At the DFT (r2SCAN) level, monoclinic CsKO in P2₁/c shows a net magnetic moment μ of 0.00 Bohr magnetons per atom.
At the DFT (r2SCAN) level, Na2HgSnS4 in I-42m shows a high-frequency dielectric constant ε∞ of 4.64, a wavenumber of the lowest optical phonon at the Γ point of 42 cm-1 and a highest optical phonon frequency for q → 0 including the nonanalytic term of 367 cm-1.
According to time-dependent LDA, tetragonal Rb₂CrCl₆ in I4/mmm has an energy of the dominant peak in the electron energy-loss spectrum from time-dependent DFT of 23.3 eV.
At the hybrid DFT (HSE06) level, CsAl2OF5 in Imma shows a theoretical VBM–CBM gap of 6.34 eV.
At the hybrid DFT (HSE06) level, monoclinic GeTaN₃ in C2/m shows a theoretical VBM–CBM gap of 1.69 eV.
According to DFT (r2SCAN), MgZnNBr in I212121 has a density of 4.06 g/cm3 and an E_coh of 3.17 eV atom⁻¹.
At the isotropic Eliashberg theory in PBEsol level, cubic La₃Ga in Pm3̄m shows a Tc (isotropic Migdal–Eliashberg) of 11.6 K. As measured, it has a superconducting temperature of 5.84 K (Cu3Au type).
At the hybrid DFT (HSE06) level, rhombohedral LiSi₆S in R3̄m shows a theoretical minimum direct band gap of 2.04 eV.
According to hybrid DFT (HSE06), orthorhombic MgSbO(BO₃) in Pnma has a total (electronic + ionic) dielectric constant of 7.5.
According to DFT (r2SCAN), orthorhombic LiSnAsTe in Pca2₁ has a theoretical VBM–CBM gap of 1.21 eV.
At the r2SCAN, of the electrons alone, at long wavelengths level, rhombohedral TlAsTe₂ in R3̄m shows a real part of the refractive index of 5.610 and a birefringence Δn of 0.142.
At the DFT (r2SCAN) level, SrPd2In2 in I4/mmm shows a net magnetic moment μ of 0.00 Bohr magnetons per atom.
At the rev-vdW-DF2 level, hexagonal TiAs in P6₃/mmc shows a formation energy per atom of -0.97 eV atom⁻¹.
According to hybrid DFT (HSE06), IrSeBr in Pmmn has a theoretical minimum direct band gap of 0.63 eV.
At the DFT (r2SCAN) level, tetragonal MgPdAg in P4mm shows a density of 8.06 g/cm3, a decomposition energy (negative if stable) of 63 meV per atom, an E_coh of 3.31 eV atom⁻¹ and an electronic DOS g(EF) of 0.26 per eV per atom.
According to DFT (PBEsol), rhombohedral Tl₄CuSe₃ in R3m has a net magnetic moment μ of 0.00 Bohr magnetons per atom.
According to r2SCAN+rVV10, tetragonal Tl₉Te₇ in I4/m has a mean atomic volume of 32.0 Å³ per atom.
At the DFT (r2SCAN) level, orthorhombic BaIn in Cmcm shows a mean atomic volume of 36.5 Å³ per atom.
According to r2SCAN+rVV10, for one domain at 0 K, rhombohedral AgGeBr₃ in R3c has an unsigned longitudinal piezoelectric modulus d in the c direction of 31.9 pC/N.
According to DFT (r2SCAN), orthorhombic MoAsP in Cmc2₁ has a mean atomic volume of 15.8 Å³ per atom.
At the r2SCAN+rVV10 level, trigonal ScHf₂Se₆ in P3̄1m shows an energy width ΔE of the transparent range above the lowest plasmon resonance of 0.85 eV, a spectral bandwidth of optical hyperbolicity of 0.00 eV, a chroma in the L*a*b* color space of 10, a color coordinate L* of 66, an a* of -5 and a b* of -8.
According to hybrid DFT (HSE06), triclinic LiAs₃O₄Cl₂ in P1 has a theoretical VBM–CBM gap of 3.79 eV.
At the at 0 K, LDA level, NaVO3 in R3c shows a largest clamped electro-optic coefficient of 25.79 pm/V, a highest clamped EO figure of merit n³r of 369.8 pm/V and a maximum clamped n³r/ε (ε along the applied field) of 21.00 pm/V.
At the DFT (r2SCAN) level, rhombohedral PbZrO₃ in R3c shows a density of 7.90 g/cm3, a decomposition energy (negative if stable) of 33 meV per atom and an E_coh of 6.12 eV atom⁻¹. Measurements on PbZrO3 (Pbam) find a density of 8.3 g/cm³.